PBEsol run on B2 NiMn in #221, +3% uniaxial strain along [111] finished: mean density of states in a window of roughly ±0.2 eV centred on E_F = 0.785 states/eV per atom, ⟨v_F⟩ = 3.232 10⁵ m/s, spin polarization near the Fermi level = -64.54 %, maximum site-projected spin moment = 3.445 μ_B, total energy per atom referenced to zero strain = 8.711 meV/atom, applied uniaxial stress (σ > 0 for tension) = 7.628 GPa
r2SCAN run on tetragonal SrNiRuGe₂ in #119, +3% biaxial strain in the (001) plane, other dimensions held finished: mean density of states in a window of roughly ±0.2 eV centred on E_F = 0.457 states/eV per atom, total energy per atom referenced to zero strain = 24.22 meV/atom, half-trace of the in-plane stress tensor (compression negative) = 6.244 GPa
HSEsol run on EuGe2-type barium disilicide, +1.5% biaxial strain in the (0001) plane finished: mean density of states in a window of roughly ±0.2 eV centred on E_F = 0.227 states/eV per atom, ⟨v_F⟩ = 6.213 10⁵ m/s, total energy per atom referenced to zero strain = 5.095 meV/atom, half-trace of the in-plane stress tensor (compression negative) = 2.145 GPa
LDA run on AuInSn2 in P4mm finished: mean density of states in a window of roughly ±0.2 eV centred on E_F = 0.454 states/eV per atom
PBEsol run on tetragonal TiIrCo₂ in #123 finished: mean density of states in a window of roughly ±0.2 eV centred on E_F = 1.080 states/eV per atom, ⟨v_F⟩ = 3.062 10⁵ m/s, polycrystalline shear modulus in the Voigt-Reuss-Hill approximation = 142.9 GPa, E_Hill = 364.0 GPa, c11 = 386.6 GPa, c12 = 230.0 GPa
r2SCAN+D3(BJ)-ATM+SOC run on Mg4PtCu in I422 (remark: doubtful) finished: mean density of states in a window of roughly ±0.2 eV centred on E_F = 0.406 states/eV per atom
r2SCAN+rVV10 run on cubic TaCuCo₄ in #216 finished: mean density of states in a window of roughly ±0.2 eV centred on E_F = 1.024 states/eV per atom, spin polarization near the Fermi level = -57.50 %, maximum site-projected spin moment = 1.646 μ_B
HISS+SOC run on tetragonal TaAgCo₂ in #123, on the lattice of TaAgAl2 finished: mean density of states in a window of roughly ±0.2 eV centred on E_F = 0.449 states/eV per atom, ⟨v_F⟩ = 3.912 10⁵ m/s
PBEsol run on tetragonal LuCo₂BGe in #107 finished: mean density of states in a window of roughly ±0.2 eV centred on E_F = 0.420 states/eV per atom, polycrystalline shear modulus in the Voigt-Reuss-Hill approximation = 107.6 GPa, E_Hill = 265.2 GPa, c11 = 300.6 GPa, c12 = 123.7 GPa, c13 = 111.2 GPa
GAM run on tetragonal Pd₄Zn₂GaSn in #123 finished: mean density of states in a window of roughly ±0.2 eV centred on E_F = 0.373 states/eV per atom
HSE06 run on trigonal BaMgCu₂Al₂ in #164 finished: mean density of states in a window of roughly ±0.2 eV centred on E_F = 0.379 states/eV per atom, polycrystalline shear modulus in the Voigt-Reuss-Hill approximation = 30.54 GPa, E_Hill = 76.24 GPa, c11 = 106.5 GPa, c12 = 28.85 GPa, c13 = 23.92 GPa
HSE06 run on tetragonal YCoAl₅ in #123, +3% uniaxial strain along [100], other dimensions held finished: mean density of states in a window of roughly ±0.2 eV centred on E_F = 0.231 states/eV per atom, total energy per atom referenced to zero strain = 9.998 meV/atom, applied uniaxial stress (σ > 0 for tension) = 6.073 GPa